DFT results

When triclinic CaCuIrO5 (calcium copper iridium oxide) in P1 is calculated with DFT-r2SCAN, the DOS at EF with SOC is 0.34 per eV per atom and the cohesive energy per atom with spin-orbit coupling (SOC) is 4.72 eV atom⁻¹. We ran DFT-r2SCAN on rhombohedral CoHf3Se6 (cobalt hafnium selenide) in R-3 and found that its DOS at EF with SOC is 0.35 per eV per atom. We ran DFT-r2SCAN on AgAu3 in P63/mmc and found that its DOS at EF with SOC is 0.27 per eV per atom. When cubic MoFeSb (molybdenum iron antimonide) in F-43m is calculated with DFT-r2SCAN, the DOS at EF with SOC is 0.75 per eV per atom. When orthorhombic Hf3Pt4Si4 (hafnium platinum silicide) in Immm is calculated with DFT-r2SCAN, the DOS at EF with SOC is 0.16 per eV per atom and the cohesive energy per atom with spin-orbit coupling (SOC) is 6.20 eV atom⁻¹. When cubic intermetallic La2Y2Pt3 in I2_13 is calculated with DFT-r2SCAN, the DOS at EF with SOC is 0.67 per eV per atom and the cohesive energy per atom with spin-orbit coupling (SOC) is 5.58 eV atom⁻¹. We ran DFT-r2SCAN on ZrRhAu in P63/mmc and found that its DOS at EF with SOC is 0.57 per eV per atom. When TiTaCrIr in F-43m is calculated with DFT-r2SCAN, the DOS at EF with SOC is 0.22 per eV per atom and the cohesive energy per atom with spin-orbit coupling (SOC) is 6.01 eV atom⁻¹. We ran DFT-r2SCAN on CrMn2Pt9 in P4/mmm and found that its DOS at EF with SOC is 0.97 per eV per atom and its cohesive energy per atom with spin-orbit coupling (SOC) is 5.12 eV atom⁻¹. When Ca2TiIr4Si3 in P-4m2 is calculated with DFT-r2SCAN, the DOS at EF with SOC is 0.45 per eV per atom and the cohesive energy per atom with spin-orbit coupling (SOC) is 5.80 eV atom⁻¹. When cubic intermetallic TaNbVMo in F-43m is calculated with DFT-r2SCAN, the DOS at EF with SOC is 0.88 per eV per atom. When HfGeSi in Cmcm is calculated with DFT-r2SCAN, the DOS at EF with SOC is 0.24 per eV per atom. We ran DFT-r2SCAN on tetragonal intermetallic Ta5RhIr4 in P4/mmm and found that its DOS at EF with SOC is 0.71 per eV per atom and its cohesive energy per atom with spin-orbit coupling (SOC) is 7.46 eV atom⁻¹. We ran DFT-r2SCAN on orthorhombic intermetallic Ca2IrPtSn4 in Amm2 and found that its DOS at EF with SOC is 0.33 per eV per atom. When monoclinic intermetallic Ir2Al9 in P2_1/c is calculated with DFT-r2SCAN, the DOS at EF with SOC is 0.21 per eV per atom and the cohesive energy per atom with spin-orbit coupling (SOC) is 4.64 eV atom⁻¹. When orthorhombic intermetallic Sc3Ag4Sn4 in Immm is calculated with DFT-r2SCAN, the DOS at EF with SOC is 0.26 per eV per atom.